CrIrTe (space group Cmcm), at 4 gigapascals / rVV10 / reflectance (589 nm) 59.13 % / RI at 589 nm 4.866 / extinction coefficient at 589 nm 3.636 / RI at 193 nm 1.452 / extinction coefficient at 193 nm 2.012
ReS6V2 (space group Cm) / r2SCAN+D3(BJ) / shortest center-to-vertex distance in the V coordination polyhedron 2.333 Å / first-shell V bond distance (max.) 2.336 Å
Zr4NbCN4 (space group R3m) / PBEsol / cell volume per atom 11.7 A^3/atom
Fe2S2SeTe (space group Pm) / r2SCAN / computed VBM–CBM gap 0.00 eV
Ge5Te6 (space group R-3m) / LDA (remark: doubtful: it includes the strain energy of another functional's geometry) / heat of formation -0.08 eV/atom
Cu2S2SeSi (space group Cc) / LDA / cell volume per atom 17.9 A^3/atom
Al3As4In2P (space group I-4m2) / PET-MAD-S 1.6 (machine-learned potential) / bulk modulus K 65 GPa
MgFeC2O6 (space group R-3) / LAK / magnetization M 0.40 μB/atom
As5Ga6P (space group R3) / WC (remark: doubtful: it includes the strain energy of another functional's geometry) / heat of formation -0.33 eV/atom
GeS3 (space group P21/m) / SOGGA (remark: doubtful: it includes the strain energy of another functional's geometry) / heat of formation -0.12 eV/atom
Bi2GeSb2Se7 (space group P3m1) / LDA / cell volume per atom 25.2 A^3/atom
Ti3NbFe (space group C2/m), at 2 GPa / MACE-MPA-0 (machine-learned potential) / cell volume per atom 15.4 A^3/atom
Hf3GeO (space group Cmcm), +1.2% uniaxial strain along [100] / optB88-vdW / mean density of states in a window of roughly ±0.2 eV centred on E_F 0.316 states/eV per atom
As2BaIn4 (space group C2/m) / N12 / mean density of states in a window of roughly ±0.2 eV centred on E_F 0.422 states/eV per atom
AuMgSn2 (space group Cmcm) / PBEsol / heat of formation -0.21 eV/atom
Mn4VW (space group P-3m1), in the NbWMn4 lattice / PBEsol / elastic stiffness constant C33 375.6 GPa / elastic stiffness constant C44 81.92 GPa / ν_H 0.328 / polycrystalline longitudinal sound velocity 5.916 km s⁻¹ / v_t (polycrystal) 2.991 km s⁻¹ / Debye temperature (elastic) 431.9 K
Na4Y2ScInS8 (space group C2/m), on the lattice of Na4Y2ScInSe8 / B1WC / computed E_g (direct) 1.993 eV
AsCHf2 (space group P63/mmc), in the Hf2CSb lattice / r2SCAN / elastic stiffness constant C33 140.1 GPa / elastic stiffness constant C44 76.81 GPa / ν_H 0.277 / polycrystalline longitudinal sound velocity 4.118 km s⁻¹ / v_t (polycrystal) 2.289 km s⁻¹ / Debye temperature (elastic) 293.2 K
C5CrMo2W2 (space group Pm), Amm2 ordering, 25% unlike pairs / r2SCAN / length of lattice vector a 2.884 Å / b-axis length 2.799 Å / unit-cell parameter c 12.50 Å / volumetric mass density 11.13 g/cm³ / mean nearest-neighbor separation 2.159 Å
Mg2N4SiSn (space group I-42m), +1% [001] uniaxial strain / vdW-DF2 / strong-absorption edge at α = 10 × 10⁴ cm⁻¹ 3.472 eV / reflectance (589 nm) 18.59 % / RI at 589 nm 2.515 / extinction coefficient at 589 nm 0.053 / RI at 193 nm 2.354 / extinction coefficient at 193 nm 0.960
Bi2MgMn4Pd8Zn (space group C2/m) / PBEsol / volumetric mass density 10.34 g/cm³ / mean nearest-neighbor separation 2.627 Å / length of lattice vector a 15.18 Å / b-axis length 4.398 Å / unit-cell parameter c 7.692 Å / β (conventional cell) 98.98 deg
As3GeTi2 (space group P-4m2) / PET-MAD-S 1.6 (machine-learned potential) (remark: without LO-TO splitting) / maximum zone-center phonon frequency (no LO-TO splitting) 269 cm^-1
K4Cu2AsSb (space group Amm2), -3% uniaxial strain along [100] / PBEsol / m_e* 0.36 mₑ
AgAu3Sn (space group C2/c) / BEEF-vdW / cell volume per atom 20.0 A^3/atom